First-principles data

A Ga atom (bonded to 4 O at 1.82 to 1.88 Å) (the higher in coupling of 2 such) in non-crystalline In–Ga–Zn oxide with [In]:[Ga]:[Zn] = 1:2:1 (undefected host, quenched structure no. 8) was studied in HSE06 on r²SCAN geometries (remark: such values missed their lab check; a learned potential made the glass), where its ⁷¹Ga C_Q equals 21.5 MHz.
A Ga atom (bonded to 5 O at 1.85 to 1.99 Å) in amorphous Ga-Zn oxide (Ga:Zn = 5:1) (defect-free, quenched sample 7) was studied in DFT-r2SCAN (remark: such values missed their lab check; a learned potential made the glass), where its ⁷¹Ga C_Q equals 10.1 MHz and its electric field gradient asymmetry parameter equals 0.75.
Within DFT-r2SCAN, a Ga atom (bonded to 5 O at 1.84 to 2.02 Å) in amorphous Ga-Zn oxide (Ga:Zn = 2:1) (defect-free, quenched sample 7) (remark: such values missed their lab check; a learned potential made the glass) is found to have a ⁷¹Ga C_Q of -17.4 MHz and an electric field gradient asymmetry parameter of 0.55.
Within DFT-r2SCAN, a Ga atom (bonded to 4 O; 3.91 Å from the defect) at interstitial H (charge -1; as H on metal; nearest metals Zn at 1.6 Å, Ga at 2.1 Å, Ga at 2.4 Å, Zn at 3.0 Å and Zn at 3.1 Å) in gallium zinc oxide (amorphous, 1 Ga per 1 Zn) (remark: such values missed their lab check; a learned potential made the glass; usually not the lowest form at this charge; the sign means little, as η is near 1) is found to have a ⁷¹Ga C_Q of 9.7 MHz and an electric field gradient asymmetry parameter of 0.91.